Calculated properties

According to r²SCAN, ThCr₂B₆ [Immm] has a DOS at EF with SOC of 0.29 per eV per atom.
According to r²SCAN, Ta₃AlB₈ [P6/mmm] has a DOS at EF with SOC of 0.23 per eV per atom and a cohesive energy per atom with spin-orbit coupling (SOC) of 6.82 eV/atom.
At the r²SCAN level, Y₂WC₂ [P4₂/mnm] shows a DOS at EF with SOC of 0.37 per eV per atom and a cohesive energy per atom with spin-orbit coupling (SOC) of 6.63 eV/atom.
According to r2SCAN+rVV10, Ti2VTe6 [C2/m] has a DOS at EF with SOC of 0.32 per eV per atom.